Simulation summary

Task: estimate the HSE06 on r2SCAN geometries result for a Ga atom (bonded to 4 O; 2.75 Å from the defect) at an O vacancy (charge +2; the missing O was bonded to 2 In, 1 Ga and 1 Zn; nearest metals In at 2.3 Å, In at 2.6 Å, Zn at 2.7 Å, Ga at 2.7 Å and In at 3.4 Å) in amorphous In-Ga-Zn-O (In:Ga:Zn = 2:3:1) (remark: such values missed their lab check; a learned potential made the glass).
Answer: quadrupole coupling C_Q of ⁷¹Ga 25.1 MHz

Task: estimate the r²SCAN result for a Ga atom (bonded to 5 O; 3.67 Å from the defect) at interstitial H (charge -1; as a hydroxyl; nearest metals Ga at 2.4 Å, Ga at 2.6 Å, Ga at 2.7 Å, Ga at 2.7 Å and Ga at 2.8 Å) in amorphous In-Ga oxide (In:Ga = 1:5) (remark: such values missed their lab check; a learned potential made the glass; metals trap two of the electrons, and in HSE06 such forms are almost never as stable as charge +1).
Answer: quadrupole coupling C_Q of ⁷¹Ga 11.2 MHz and field-gradient asymmetry η 0.86

Q: What does r²SCAN give for a Ga atom (bonded to 5 O; 2.54 Å from the defect) at interstitial H (charge -1; as a hydroxyl; nearest metals Ga at 2.5 Å, Ga at 2.5 Å, Ga at 2.7 Å, Ga at 3.2 Å and Ga at 3.2 Å) in Ga2O3 in the amorphous phase (remark: such values missed their lab check; a learned potential made the glass; metals trap two of the electrons)?
A: The quadrupole coupling C_Q of ⁷¹Ga is -14.9 MHz and the field-gradient asymmetry η is 0.77.

Q: What does r²SCAN give for a Ga atom (bonded to 5 O; 3.19 Å from the defect) at an O vacancy with one H 2.4 Å away (charge -1; as H on metal; the missing O was bonded to 3 Ga; the metals nearest to the vacant site are Ga at 1.5 Å, Ga at 1.7 Å, Ga at 2.1 Å, Ga at 3.1 Å and Zn at 3.4 Å) in amorphous Ga-Zn mixed oxide with a molar Ga-to-Zn ratio of 5:1 (remark: such values missed their lab check; a learned potential made the glass; metals trap two of the electrons)?
A: The quadrupole coupling C_Q of ⁷¹Ga is -14.4 MHz and the field-gradient asymmetry η is 0.72.

Task: estimate the LAK on r2SCAN geometries result for a Ga atom (bonded to 4 O; 2.53 Å from the defect) at interstitial H (charge +1; as a hydroxyl; nearest metals Ga at 2.4 Å, Ga at 2.5 Å, Ga at 2.6 Å, Zn at 2.9 Å and Zn at 3.1 Å) in amorphous Ga-Zn oxide (Ga:Zn = 1:1) (remark: such values missed their lab check; a learned potential made the glass; includes a lasting rearrangement of the glass).
Answer: quadrupole coupling C_Q of ⁷¹Ga -20.9 MHz

Q: What does r²SCAN give for a Ga atom (bonded to 4 O; 3.41 Å from the defect) at interstitial H (charge +1; as a hydroxyl; nearest metals Ga at 2.3 Å, Ga at 2.6 Å, In at 2.7 Å, Zn at 3.0 Å and Ga at 3.2 Å) in amorphous In-Ga-Zn oxide (In:Ga:Zn = 1:4:1) (remark: such values missed their lab check; a learned potential made the glass)?
A: The quadrupole coupling C_Q of ⁷¹Ga is -14.8 MHz and the field-gradient asymmetry η is 0.27.

Q: What does LAK on r2SCAN geometries give for a Ga atom (bonded to 6 O; 3.42 Å from the defect) at interstitial H (charge -1; as a hydroxyl; nearest metals In at 2.6 Å, In at 2.6 Å, Ga at 2.7 Å, In at 2.7 Å and Ga at 3.0 Å) in amorphous In-Ga-Zn-O (In:Ga:Zn = 3:2:1) (remark: such values missed their lab check; a learned potential made the glass; it may ionize in a larger cell; metals trap two of the electrons, and in HSE06 such forms are almost never as stable as charge +1)?
A: The quadrupole coupling C_Q of ⁷¹Ga is -15.6 MHz.

Task: estimate the HSE06 on r2SCAN geometries result for a Ga atom (bonded to 4 O; 2.56 Å from the defect) at interstitial H (charge +1; as a hydroxyl; nearest metals Ga at 2.5 Å, Ga at 2.6 Å, Ga at 2.7 Å, Zn at 2.9 Å and Ga at 2.9 Å) in amorphous Ga-Zn oxide (Ga:Zn = 2:1) (remark: such values missed their lab check; a learned potential made the glass; includes a lasting rearrangement of the glass).
Answer: quadrupole coupling C_Q of ⁷¹Ga 19.7 MHz

Q: What does r²SCAN give for a Ga atom (bonded to 4 O; 3.28 Å from the defect) at an O vacancy holding one H (charge -1; as H on metal; the missing O was bonded to 1 Ga and 3 Zn; nearest metals Zn at 1.5 Å, Ga at 1.7 Å, Zn at 2.0 Å, Zn at 2.3 Å and Ga at 3.5 Å) in amorphous In-Ga-Zn-O (In:Ga:Zn = 1:3:6) (remark: such values missed their lab check; a learned potential made the glass; metals trap two of the electrons, and in HSE06 such forms are almost never as stable as charge +1)?
A: The quadrupole coupling C_Q of ⁷¹Ga is -12.5 MHz and the field-gradient asymmetry η is 0.41.

Q: What does r2SCAN with semicore states give for a Ga atom (bonded to 6 O at 1.95 to 2.22 Å) in amorphous In-Ga oxide (In:Ga = 1:2) (defect-free, quenched sample 7) (remark: such values missed their lab check; a learned potential made the glass)?
A: The quadrupole coupling C_Q of ⁷¹Ga is 12.8 MHz.

Q: What does LAK on r2SCAN geometries give for a Ga atom (bonded to 4 O at 1.80 to 1.88 Å) in amorphous In-Ga-Zn-O (In:Ga:Zn = 2:1:2) (non-defective cell, melt-quench realization 6) (remark: such values missed their lab check; a learned potential made the glass)?
A: The quadrupole coupling C_Q of ⁷¹Ga is -16.0 MHz.

Task: estimate the LAK on r2SCAN geometries result for a Ga atom (neighbours O at 1.80, 1.87, 1.89 and 1.89 Å; nearest metal Zn at 2.96 Å; 3.85 Å from the defect) at interstitial H (charge +1; as a hydroxyl; nearest metals Zn at 2.4 Å, Zn at 2.5 Å, Ga at 2.6 Å, Zn at 2.7 Å and Ga at 3.4 Å) in amorphous Ga-Zn mixed oxide with a molar Ga-to-Zn ratio of 1:2 (remark: such values missed their lab check; a learned potential made the glass; includes a lasting rearrangement of the glass).
Answer: quadrupole coupling C_Q of ⁷¹Ga -11.9 MHz and field-gradient asymmetry η 0.87

Task: estimate the HSE06 on r2SCAN geometries result for a Ga atom (bonded to 4 O; 3.79 Å from the defect) at interstitial H (charge +1; as a hydroxyl; nearest metals In at 2.5 Å, In at 2.6 Å, In at 2.7 Å, Ga at 2.8 Å and Ga at 2.8 Å) in amorphous In-Ga mixed oxide with a molar In-to-Ga ratio of 1:1 (remark: such values missed their lab check; a learned potential made the glass; includes a lasting rearrangement of the glass).
Answer: quadrupole coupling C_Q of ⁷¹Ga -18.3 MHz

Q: What does HSE06 on r2SCAN geometries give for a Ga atom (with a share of the trapped electrons; neighbours O at 1.90, 1.92 and 1.92 Å; nearest metal Ga at 2.60 Å; 2.77 Å from the defect) at an O vacancy holding one H (charge -1; as H on metal; the missing O was bonded to 1 In and 2 Ga; nearest metals Ga at 1.8 Å, Ga at 2.0 Å, In at 2.4 Å, Ga at 2.8 Å and In at 3.1 Å) in amorphous In-Ga mixed oxide with a molar In-to-Ga ratio of 2:1 (remark: such values missed their lab check; a learned potential made the glass; it may ionize in a larger cell; metals trap two of the electrons, and in HSE06 such forms are almost never as stable as charge +1; the sign means little, as η is near 1)?
A: The quadrupole coupling C_Q of ⁷¹Ga is -16.8 MHz and the field-gradient asymmetry η is 0.98.